r2SCAN+rVV10 gives polar orthorhombic ZrO2 whose cation sites are 6.25% Gd and 3.12% Ge, with 1.56% of the O sites vacant to compensate (no applied stress, one quasirandom Zr29Gd2GeO63 supercell, single-domain homogeneous reversal by way of the T phase (P4_2/nmc)) (remark: not checked against measurements; probably an upper bound) a switching barrier of 29.5 meV per formula unit. HSE06 on r2SCAN+rVV10 geometries predicts that polar orthorhombic (Pca21) HfO2 with Si on 6.25% of the cation sites (+1% biaxially strained (001) film, disorder represented by a single Hf30Si2O64 SQS, concerted polarization flip via Pbcm as the oxygens pass between cations from one side of their plane to the other) (remark: not checked against measurements; the polar phase is strongly distorted) has a switching barrier of 230.9 meV per formula unit.